{"formula": "magnesium and silicon co-doped Al0.75Sc0.25N, hexagonal BN-like polymorph with planarity enforced, 8.33% and 8.33% of cation sites respectively", "case": "stress-free, one quasi-random Al28Sc12Si4Mg4N48 cell", "xc": "r²SCAN+rVV10", "effective coordination number (ECN) of Mg": 4.8, "mean interatomic distance from Mg to its bonded neighbors [angstrom]": 2.095, "effective coordination number (ECN) of N": 4.4, "mean interatomic distance from N to its bonded neighbors [angstrom]": 1.984}